## Y2I3 (space group C2/m), neutral I vacancy (site 3 of 3), 30-atom cell
rVV10 results
net spin magnetization integrated over the cell: 1 μB
highest spin magnetic moment among all atomic sites: 0.152 μB

## thortveitite-type In2Si2O7, Na_In defect, 1 in every 6 substituted
PBEsol results
net spin magnetization integrated over the cell: 1.999 μB
highest spin magnetic moment among all atomic sites: 0.242 μB

## Ca3TeO6 (space group P2_1/c, no. 14), H_O defect (site 2 of 3), 1 in every 24 substituted
PBEsol results
net spin magnetization integrated over the cell: 1 μB
highest spin magnetic moment among all atomic sites: 0.140 μB

## RbNaCuP (rubidium sodium copper phosphide) (space group P2_1/m, no. 11), neutral V_Cu defect, 32-atom supercell
PBEsol results
remark: doubtful
net spin magnetization integrated over the cell: 0.495 μB
highest spin magnetic moment among all atomic sites: 0.048 μB